tetragonal Ag2AuSr [I4/mmm, #139] by r²SCAN -> formation energy -0.24 eV per atom